Computed values

Crystal, Symmetry, Case, Theory, Volume [Å³ per atom]
stannite Cu2ZnSiTe4, -, uniaxial [110] strain of -1.5%, DFT-r2SCAN, 26
Cu4Hg2SiGeS4Se4, P1, at 2 GPa, DFT-r2SCAN, 21
Ru4Rh2NiAl7, "C2/m, no. 12", P = 6 GPa, DFT-HSE06, 13
Sc5HfN5, "C2/m, no. 12", P = 6 GPa, DFT-PBEsol, 12
AuSn4P2, "C2/m, no. 12", -, DFT-PBEsol, 24
K2Ta2Se3S, P3m1, -, PET-OMat-S (machine-learned potential), 22
AuAgCl6, P312, -, DFT (LDA), 21
SrAuO2, "C2/m, no. 12", uniaxial [010] strain of -1.5%, DFT-PBEsol, 15
Ti2CoNi2Si4, "P-3m1, no. 164", -, r2SCAN+rVV10, 14
La2TaNbO8, C2, -1.5% biaxial strain in the (100) plane, DFT-PBEsol, 13
Fe2Ir2Co2GaSi, "P-4m2, no. 115", -, DFT-PBEsol, 12
HfTiGe2O8, "Imm2, no. 44", -, DFT-r2SCAN, 10